DFT results

C4F6 [#166], ε_biax = +1% in the (0001) plane by PBEsol+D3(BJ) -> lowest zone-center optical phonon frequency (negative if imaginary) -72.54 cm^-1
LuScCu2O2Se2 [#99], uniaxial [110] strain of -4.5% by r2SCAN -> avg. transverse strain ε_T 1.451 %
TiW2CuCo8 [#156] by MACE-MPA-0 (machine-learned potential) -> cell volume per atom 12 Å³ per atom
ScB3N4 [#38] by HSE06+BSE -> E_b (lowest direct exciton) 0.490 eV, lowest optically allowed excitonic transition energy 3.356 eV, index of refraction n at a wavelength of 589 nm accounting for electron-hole attraction 2.468
CrMn2Ir [#225] by PBEsol (remark: doubtful) -> net magnetization 1.2 μB per atom
CuGe2Bi3 [#9], P = 1 GPa by WC -> electronic DOS in a window of about ±0.4 eV centered on the Fermi energy 0.226 states/eV per atom
LaScH2ClI3 [#156] by MACE-MPA-0+D3(BJ) (machine-learned potential) (remark: without LO-TO splitting) -> maximum zone-center phonon frequency (no LO-TO splitting) 1081 cm^-1
Ba2CaScTi2O9 [#164] by HSE06 -> calculated energy gap 0.0 eV
SrNiYTaO6 [#216] by SCAN+rVV10 -> cell volume per atom 12 Å³ per atom
CdCuMg2O4 [#25] by r2SCAN+rVV10 -> net magnetization 0.1 μB per atom
Pb2SeBr2 [#166], uniaxial ε_[1-100] = -3.6%, ε_⊥ = 0 by LDA -> calculated energy gap 1.3 eV
Pt5PdZn4 [#123] by BEEF-vdW -> E_f -0.5 eV/atom